Computed values

crystal	system	functional	remark	calculated Δ(EC − EV) on doping for the host-like band edges [eV]
Ce-doped SnO2 (P42/mnm, 6.25% of Sn sites substituted, 1.7×10²¹ cm⁻³)	periodic charge-neutral doping, pristine r2SCAN lattice constants, SOC not included	HSE06 on r2SCAN geometries	this method missed its lab check	0.378
Tl-doped β-Ga2O3 (C2/m, 8.33% of Ga sites substituted, 3.2×10²¹ cm⁻³)	periodically repeated neutral dopants, site with 6 O neighbors and point symmetry m, r2SCAN lattice constants of the pristine host, no SOC	TASK on r2SCAN geometries	the same calculation in HSE06 missed its lab check	-0.494
ZnO (P63mc) with Ti on 2.78% of the Zn sites (1.2×10²¹ cm⁻³)	periodic array of neutral dopants, at the undoped r2SCAN lattice, no spin-orbit coupling	HSE06 on r2SCAN geometries	this method missed its lab check	-0.206
GaAs (F-43m) with Si on 3.12% of the As sites (6.9×10²⁰ cm⁻³)	periodic array of neutral dopants, at the undoped r2SCAN lattice, no spin-orbit coupling	LAK on r2SCAN geometries	the same calculation in HSE06 missed its lab check	-0.028
ZnO (P63mc) at a doping level of 2.6×10²¹ cm⁻³ (6.25% substitution of Zn by Lu)	periodic charge-neutral doping, pristine r2SCAN lattice constants, SOC not included	TASK on r2SCAN geometries	the same calculation in HSE06 missed its lab check	-0.103
Si3Ge (P-4m2) with Al on 6.25% of the Ge sites (7.5×10²⁰ cm⁻³)	ordered alloy, periodic array of neutral dopants, at the undoped r2SCAN lattice, no spin-orbit coupling	DFT (r2SCAN)	the same calculation in HSE06 missed its lab check	-0.023
ZnO (P63mc) at a doping level of 1.2×10²¹ cm⁻³ (2.78% substitution of Zn by Sr)	periodic charge-neutral doping, pristine r2SCAN lattice constants, SOC not included	LAK on r2SCAN geometries	the same calculation in HSE06 missed its lab check	0.076
Si3Ge (P-4m2) with Sn on 4.17% of the Si sites (1.5×10²¹ cm⁻³)	ordered alloy, periodic array of neutral dopants, site beside 2 Si and 2 Ge, at the undoped r2SCAN lattice, site symmetry mm2, no spin-orbit coupling	LAK on r2SCAN geometries	the same calculation in HSE06 missed its lab check; another form is close in energy, and other methods may prefer it	-0.082